DFT results

LaIrP (space group I4₁md) was studied in DFT (r2SCAN), where its mean atomic volume equals 21 Å³/atom.

The (100) surface of rutile GeO₂ (space group P4₂/mnm) (4.5 Å slab) was studied in WC, where its E_vac − E_CBM equals 6.2 eV.

Within DFT-PBE, the (112̄0) surface of ordered NaLiTe₀.₅Se₀.₅ (space group R3m) (7.1 Å slab) is found to have an ionization potential of 4.4 eV.

Within HSE03, a sheet of Y2Te2Se is found to have an E_vac − E_CBM of 4.8 eV.

A 2D form of WS₂ (space group P6₃/mmc) (layer count 1) was studied in DFT (LDA), where its effective mass of electrons equals 0.31 m₀.

hexagonal Y₂O₃ (space group P3̄m1) was studied in DFT-PBE, where its calculated band gap equals 4.2 eV. As measured, Y2O3 (Ia-3) has a band gap of 5.6 eV (approximate).

The (010) surface of Al2GeSiO7 (space group Cm) (11.8 Å film) was studied in DFT (LDA) (remark: doubtful: it includes the strain energy of another functional's geometry), where its surface energy equals 2.0 J m-2.

Within PET-OMat-S (machine-learned potential), ordered Zn₀.₅Cd₀.₅Se₀.₅S₀.₅ (space group Pm) is found to have a mean atomic volume of 25 Å³/atom.

Sb substituting for Se (site 4 of 10) in Cd8Zn3HgS2Se10 (space group P1) (1 in 10) was studied in RPBE (remark: doubtful), where its total spin magnetic moment of the cell equals 0.217 μ_B and its max. atomic spin moment m_s equals 0.095 μ_B.

A (001)-oriented film of Ta₃Ge₂Si₄ (film thickness ca. 13 Å, {0001} surface in the underlying hexagonal setting, Pt substitution at the outermost Si positions) was studied in SCAN, where its E_vac − E_F equals 5.0 eV.

Within DFT-PBE, the (112̄0) surface of ordered Mg₂Si₀.₅Ge₀.₅ (space group R3̄m) (9.0 Å slab) is found to have an average nearest-neighbor distance of 2.715 Å, an extent of the slab's atomic coordinates along the surface normal of 6.928 Å and a smallest interatomic separation of 2.680 Å.

δ′-Ti₂N was studied in DFT-PBE, where its DOS near E_F (about ±0.2 eV) equals 0.442 states/eV per atom.

NbSe₂ (space group Cm) was studied in RPBE (remark: doubtful), where its DOS near E_F (about ±0.4 eV) equals 0.703 states/eV per atom.

lithium-intercalated graphite (LiC₆) was studied in DFT-PBE, where its DOS near E_F (about ±0.2 eV) equals 0.160 states/eV per atom.

The (112̄0) surface of CdI2-type NiTe₂ (3.9 Å slab) was studied in DFT (r2SCAN), where its DOS near E_F (about ±0.2 eV) equals 0.682 states/eV per atom.

Within DFT (LDA), a phosphorus dopant on a selenium site (site 3 of 4) in ordered Hf₀.₂₅Zr₀.₂₅Ti₀.₅Se₂ (space group P2/m) (1 out of 16) (remark: doubtful: it includes the strain energy of another functional's geometry) is found to have an energy of substitution of 1.6 eV.

Within DFT-PBEsol, the (101̄0) surface of RuNi (space group R3̄m) (3.7 Å slab) is found to have an average nearest-neighbor distance of 2.442 Å, an extent of the slab's atomic coordinates along the surface normal of 2.974 Å and a smallest interatomic separation of 2.411 Å.

A bismuth dopant on a magnesium site in ordered Mg₀.₅Zn₀.₅SiO₃ (space group R3) (1 out of 4) was studied in DFT-PBEsol, where its lattice parameter along the a axis equals 4.792 Å, its unit-cell parameter c equals 14.52 Å, its average bond length at the dopant site (6 nearest neighbors) equals 2.330 Å and its relative change in mean atomic volume equals 7.709 %.

Within DFT-PBE, the (100) surface of TiO₂(B) (5.9 Å slab) is found to have an ionization potential of 7.9 eV. As measured, TiO2 (anatase, I41/amd) has an ionisation energy of 7.3 eV (valence band maximum relative to vacuum).

BaZrAl4Si2Ge2 (space group P2/m) was studied in RPBE (remark: doubtful: it includes the strain energy of another functional's geometry), where its BaZrAl₄Ge₄–BaZrAl₄Si₄ mixing energy (P2/m endmembers as reference) equals 9.111 meV atom⁻¹.

Within DFT-PBE, ordered Sn₀.₅Ge₀.₅Te (space group Cm) is found to have a mean atomic volume of 32 Å³/atom.

The (110) surface of TiGeSi (space group F222) (6.4 Å film) was studied in DFT-PBE, where its E_vac − E_F equals 4.6 eV.

A neutral Mg-on-S antisite in MgSO4 (space group Cmcm) (36-atom cell) was studied in DFT-PBEsol (remark: doubtful: the run may have ended in a false, metastable or unconverged electronic or spin state), where its total spin magnetic moment of the cell equals 4.003 μ_B.

Within MACE-MPA-0 (machine-learned potential), LaH₃O₃ (space group P6₃/m) is found to have a formation enthalpy of -2.1 eV per atom. Measurements on it find a formation enthalpy of -1415.5 kJ/mol.